| Crystal | Functional | Remark | Result |
|---|---|---|---|
| ZrOS(110) with a BeTe(110) overlayer | r²SCAN+rVV10 | - | interface separation energy 1.16 J m-2; shortest nearest-neighbor distance across the interface 1.59 Å; interface dipole potential step ΔV 1.30 eV |
| BaZrO3(100) with a CaSe(100) overlayer | r²SCAN+rVV10 | - | interface separation energy 1.35 J m-2; shortest nearest-neighbor distance across the interface 2.71 Å; interface dipole potential step ΔV 0.866 eV |
| Fm-3m ZrN(100) on Im-3m Fe(110), fit 2 | r²SCAN+rVV10 | - | interface separation energy 2.73 J m-2; shortest nearest-neighbor distance across the interface 2.21 Å; interfacial contact potential -2.93 eV |
| ZnO(11-20) with a CuAlS2(101) overlayer | r²SCAN+rVV10 | - | interface separation energy 1.26 J m-2; shortest nearest-neighbor distance across the interface 1.76 Å; interface dipole potential step ΔV 0.380 eV |
| AgScSe2(10-10) with a MgBr2(0001) overlayer | r²SCAN+rVV10 | - | interface separation energy 0.189 J m-2; shortest nearest-neighbor distance across the interface 3.74 Å; interface dipole potential step ΔV -0.159 eV |
| Fm-3m NaBr(100) on P-4m2 AlGaAs2(100) [zincblende (110)] | r²SCAN+rVV10 | - | interface separation energy 0.233 J m-2; shortest nearest-neighbor distance across the interface 2.62 Å; interface dipole potential step ΔV -0.834 eV |
| TiO(20-1) with a LaS(100) overlayer | r²SCAN+rVV10 | - | interface separation energy 1.15 J m-2; shortest nearest-neighbor distance across the interface 2.64 Å; interfacial contact potential -0.478 eV |
| SrIn2O4(001) with an IrO2(110) overlayer | r²SCAN+rVV10 | this method failed a lab check: work of separation | interface separation energy 1.65 J m-2 |